Calculated properties

Compound; Space group; Theory; Remark; Enthalpy of mixing ΔH_mix from the Fd-3m end members ZnRh2O4 and CdRh2O4 [meV per atom]
ZnCdRh4O8; F-43m; HSE06; doubtful: it includes the strain energy of another functional's geometry; 12.83